crystal & symmetry & theory & first-order pressure coefficient of the electronic gap [meV/GPa] & calculated dE_g/d ln V [eV] & calculated direct-gap volume deformation potential a$_{V}$ [eV] & volume dependence of the magnetic moment, ∂ln m/∂ln V & K [GPa] \\
\hline
BrClEu & Pnma, orthorhombic & r2SCAN+rVV10 & -71.2 & 3.07 & 3.03 & 0.00 & 43.1 \\